At the rev-vdW-DF2 level, KSb4I12Br7Cl24 (P1) shows a volume of 33.2 Å³ per atom.

When SiO2 (phase not stated) is measured, the mean surface energy is 0.287 J/m². According to DFT-r2SCAN, the orthorhombic SiO<sub>2</sub>(001) surface (No. 72) has a surface energy of 2.00 J/m².

At the DFT-r2SCAN level, Rb2PdTeO5 (Cmcm) shows an energy of formation of -1.31 eV per atom.

At the r2SCAN+rVV10 level, Y4PoTe5 (F222) shows an energy of formation of -1.63 eV per atom.

At the r2SCAN+rVV10 level, tetragonal ordered Na<sub>0.5</sub>Li<sub>0.5</sub>AlTe<sub>2</sub> (No. 82) shows a shear modulus of 9 GPa and a Young's modulus of 25 GPa.

At the DFT-r2SCAN level, monoclinic AlBiSr<sub>2</sub>O<sub>6</sub> (No. 14) shows a shear modulus of 76 GPa and a Young's modulus of 197 GPa.

At the r2SCAN+rVV10 level, the hexagonal Bi<sub>3</sub>Nb<sub>2</sub>Sc<sub>3</sub>(11-22) surface (No. 193) shows a work function of 3.70 eV.

At the r2SCAN+rVV10 level, monoclinic HfRb<sub>2</sub>Te<sub>3</sub> (No. 15) shows an energy of formation of -1.17 eV per atom.

At the DFT-r2SCAN level, Fe3Te4 (I-42m) shows a density of 5.42 g/cm³, an energy above competing phases of 132 meV/atom and a cohesive energy of 3.28 eV/atom.

According to r2SCAN+rVV10, the tetragonal Pt<sub>4</sub>CsGe<sub>3</sub>(001) surface (No. 123) has a surface energy of 0.46 J/m².

According to HSE06+TS (on r2SCAN+U+rVV10's structures, with its gain from restacking), trigonal Cr<sub>4</sub>Si<sub>2</sub>O<sub>9</sub>F<sub>2</sub> (No. 150) (scheme: MBD-FI, parts: layers) has an exfoliation energy in HSE06+TS of 26.4 meV/Å².

At the DFT-r2SCAN level, MnIr2 (Cm) shows an energy of formation of -0.28 eV per atom.

At the r2SCAN+U level, the (01-14) surface of VO2F (P3121) (remark: perhaps lowered by a distortion) shows a surface energy of 0.34 J/m².

At the DFT-r2SCAN level, hexagonal Mo<sub>2</sub>Ti<sub>3</sub>Si<sub>3</sub>C (No. 193) shows a density of 5.88 g/cm³, an energy above competing phases of -30 meV/atom, a cohesive energy of 5.98 eV/atom and a states at Fermi level of 0.50 per eV per atom.

At the r2SCAN+rVV10 level, the (110) surface of Mg2HfTe4 (P4122) shows a surface energy of 0.46 J/m².

At the DFT-r2SCAN level, the monoclinic Sn<sub>11</sub>HgLi<sub>8</sub>Br<sub>32</sub>(001) surface (No. 12) shows a surface energy of 0.06 J/m².

At the DFT-HSE06 level, ZrSn2 (Fddd) shows a volume of 25.4 Å³ per atom.

At the DFT-r2SCAN level, rhombohedral Au<sub>2</sub>Pt<sub>2</sub>Ru (No. 166) shows a density of 18.59 g/cm³, an energy above competing phases of 70 meV/atom, a cohesive energy of 4.85 eV/atom and a states at Fermi level of 0.77 per eV per atom.

At the DFT-r2SCAN level, cubic NbRaO<sub>3</sub> (No. 221) shows a density of 8.56 g/cm³, an energy above competing phases of -14 meV/atom, a cohesive energy of 6.30 eV/atom and a states at Fermi level of 0.26 per eV per atom.

According to DFT-PBEsol, hexagonal Tc<sub>2</sub>Mo<sub>2</sub>C<sub>3</sub> (No. 194) has an energy of formation of -0.15 eV per atom.

According to the study of doping limits (r2SCAN+rVV10, against HSE06's band edges), monoclinic Ga<sub>12</sub>SbAs<sub>2</sub>P<sub>9</sub> (No. 8) has a p-type doping limit above the valence-band top of -1.23 eV and a n-type doping limit below the conduction-band bottom of 0.08 eV.

At the DFT-r2SCAN level, orthorhombic ReHf<sub>2</sub> (No. 63) shows an energy of formation of -0.27 eV per atom.

At the r2SCAN with the coupling to phonons level, AlB2-type YB<sub>2</sub> (No. 191) shows a Sommerfeld coefficient γ in r2SCAN of 2.84 mJ/(mol K²).

According to DFT-r2SCAN, the (211) surface of Ta6NiRh (Pm-3) (no spin) has a surface energy of 2.81 J/m².